Calculated properties

Compound & Case & Method & Te-H distance (center to ligand) [Å] & Te-N distance [Å] & H-Te-N angle [degrees] \\
\hline
gaseous TeH(NEt2) & name: (diethylamido)hydridotellurium & ωB97X-D3(BJ) & 1.670 & 2.003 & 99 \\